First-principles data

* CrTa2 (space group P4/nmm, #129): HSE06 (remark: without LO-TO splitting) top zone-centre optical mode 330 cm^-1
* AcCuTeO6 (space group P312), +1.2% shear strain between [11-20] and [0001]: PBEsol (remark: without LO-TO splitting) top zone-centre optical mode 681 cm^-1
* AsTe (space group I4/mmm, #139): HSEsol mean density of states in a window of roughly ±0.2 eV centred on E_F 0.264 states/eV per atom, mean Fermi velocity ⟨v_F⟩ 14.26 10⁵ m/s
* Al2CuBa (space group R-3m, #166): PET-OMat-S (machine-learned potential) frequency of the lowest Γ-point optical mode (negative values denote imaginary frequencies) 70.89 cm^-1
* GaIn3Sb2As2 (space group P3m1, #156): PET-MAD-S 1.6 (machine-learned potential) E_f -0.25 eV per atom
* Hf4Se4TeS3 (space group P3m1, #156): LDA (remark: doubtful: it includes the strain energy of another functional's geometry) alloy formation enthalpy from the P3m1 parent compounds HfSeTe and HfSeS 8.541 meV per atom
* Ni2YSi2 (space group I4/mmm, #139): HSE06 calculated E_g 0.00 eV
* Ru2VNb (space group P4/mmm, #123): PBEsol mean density of states in a window of roughly ±0.2 eV centred on E_F 1.531 states/eV per atom, mean Fermi velocity ⟨v_F⟩ 3.308 10⁵ m/s, Voigt–Reuss–Hill shear modulus 64.94 GPa, Young's modulus (Voigt–Reuss–Hill average) 179.9 GPa, C11 357.4 GPa, C12 203.9 GPa
* Pt3IrSi2 (space group P-4m2): r²SCAN mean density of states in a window of roughly ±0.2 eV centred on E_F 0.141 states/eV per atom, Voigt–Reuss–Hill shear modulus 96.22 GPa, Young's modulus (Voigt–Reuss–Hill average) 255.2 GPa, Hill-averaged Poisson ratio 0.326, v_L (polycrystal) 4.947 km s⁻¹, speed of sound (shear waves, polycrystal) 2.512 km s⁻¹
* CdPb3TeSSe2 (space group Amm2): SevenNet-0 (machine-learned potential) frequency of the lowest Γ-point optical mode (negative values denote imaginary frequencies) -36.37 cm^-1
* Cu2YAs2 (space group P-3m1, #164): PBEsol Drude plasma energy ħω_p averaged over directions 4.918 eV, ab-plane unscreened plasma frequency 4.827 eV, free-carrier plasma energy in the c direction 5.094 eV, ⟨ρλ⟩ (orientational average) 13.24 10⁻¹⁶ Ω m², resistivity–mean free path product in the basal plane 13.76 10⁻¹⁶ Ω m², bulk resistivity × MFP, c direction 12.32 10⁻¹⁶ Ω m²
* Al4InP4As (space group R3m, #160): HISS calculated minimum vertical band gap 3.228 eV
* AlInN2 (space group Pmc2_1, #26), -0.8% biaxial strain in the (010) plane: HSE06 calculated E_g 2.55 eV [experiment: Al0.5In0.5N (alloy, wurtzite, P63mc): optical gap 2.56 eV (film, sputtered on sapphire, degenerate n-type 10^20-10^21 cm-3, Burstein-Moss shifted)]
* Li3SbSe3S (space group Cm): HSE06 ρ_calc 3.501 g/cm³, mean nearest-neighbour distance 2.436 Å, unit cell dimension a 8.308 Å, cell length b 8.337 Å, c 6.980 Å, lattice angle β of the conventional cell 126.1 deg
* HfNbCrN3 (space group Imm2, #44): r²SCAN V/N 10.6 A^3/atom
* moganite (SiO2) (space group C2/c), +3% biaxial strain in the (100) plane: PBEsol+D3(BJ) strain energy 4.890 meV per atom, average of the two in-plane principal stresses (tension taken as positive) 2.122 GPa
* GaCd2AgTe4 (space group Pmn2_1, #31): r2SCAN+D4 V/N 32.5 A^3/atom
* Sn4Te4SSe3 (space group Cm): rVV10 frequency of the lowest Γ-point optical mode (negative values denote imaginary frequencies) 48.42 cm^-1
* IrAsTe (space group P2_13, #198): PET-OMAD-S (machine-learned potential) Voigt–Reuss–Hill shear modulus 82.21 GPa, Young's modulus (Voigt–Reuss–Hill average) 206.8 GPa, C11 279.2 GPa, C12 74.07 GPa, C44 70.86 GPa, Hill-averaged Poisson ratio 0.258
* MoW3O12 (space group P1): HSE06 compression modulus 57 GPa
* Mg5PbSe6 (space group C2/m, #12): r²SCAN ρ_calc 5.018 g/cm³, mean nearest-neighbour distance 2.712 Å, unit cell dimension a 6.877 Å, cell length b 11.93 Å, c 6.869 Å, lattice angle β of the conventional cell 109.5 deg
* TiNb7 (space group P4/mmm): vdW-DF3-opt1 mean density of states in a window of roughly ±0.2 eV centred on E_F 1.684 states/eV per atom
* B4Al3Sb4As3 (space group R3m, #160): MACE-MPA-0 (machine-learned potential) frequency of the lowest Γ-point optical mode (negative values denote imaginary frequencies) 32.83 cm^-1
* Zr3Sb (space group Pmmn, #59): AM05 (remark: doubtful: it includes the strain energy of another functional's geometry) E_f -0.43 eV per atom